DFT results

At the r²SCAN+rVV10 level, a Cl atom (bonded to Ge of the surface) of reacted SiH3Cl (split into SiH3 (on Ge) and Cl (on Ge)) on bare (100)-oriented germanium surface with asymmetric dimers in a primitive (2×2) pattern (coverage 0.78 per nm²) (remark: other products may be lower) shows a bond length Cl-Ge (to the surface) of 2.20 Å and a height above the adsorbate-free surface's top heavy atom of 1.6 Å.
According to r²SCAN+rVV10, a Cl atom (bonded to Ge, and to Ti of the surface; one of 4 alike) of intact adsorbed GeCl4 on pristine TiN(100) (coverage 0.86 per nm²) (remark: partly dissociated, with a bond stretched by over 18%) has a bond length Cl-Ge of 2.50 Å, a bond length Cl-Ti (to the surface) of 2.50 Å and a height above the adsorbate-free surface's top heavy atom of 2.5 Å.